Computed values

PBEsol run on Ca3SeSi2C (space group Cmmm) (remark: doubtful: the cell and its end members may not have kept one structure) finished: formation energy referenced to the Cmmm phases of Ca3SeC3 and Ca3SeSi3 = 12.25 meV/atom